Computed values

formula; case; method; remark; result
H loss from SiH3N(CH3)2* to give SiH2N(CH3)2* and H* on the Si-terminated (111) facet of NiSi2 already carrying 8.7 Cl adatoms per nm²; lateral cell area: 1.15 nm²; rev-vdW-DF2; "the surface itself rearranges; the layer rearranges into a higher form than its reference, and a lower one may exist"; "d(Si–H) at the transition state for the bond being cleaved 2.15 Å; modulus of the imaginary harmonic frequency of the transition structure on a rigid slab 853 cm⁻¹; Bader charge on the adsorbate in the transition state (net) 0.03 e; ZPE(TS) − ZPE(reactant state) -0.04 eV"
the reaction SiH2* → SiH* + H* on Si/Ti-terminated Ti5Si3(0001); -; rev-vdW-DF2; "the program warned about an electronic state; the barrier may be too low, as DFT didn't follow the whole path"; "d(Si–H) at the transition state for the bond being cleaved 2.12 Å; modulus of the imaginary harmonic frequency of the transition structure on a rigid slab 309 cm⁻¹; Bader charge on the adsorbate in the transition state (net) -0.98 e; ZPE(TS) − ZPE(reactant state) -0.07 eV"
elementary reaction SiH3N(CH3)2* → SiH2N(CH3)2* + H* on the Si-terminated (111) surface of C54-phase TiSi2 at a preadsorbed I coverage of 5.9 nm⁻²; lateral cell area: 1.36 nm²; rev-vdW-DF2; "the layer has a lower arrangement that the search missed; the saddle has no imaginary mode on a rigid slab; the surface itself rearranges"; "d(Si–H) at the transition state for the bond being cleaved 2.00 Å; Bader charge on the adsorbate in the transition state (net) -1.01 e; ZPE(TS) − ZPE(reactant state) 0.01 eV"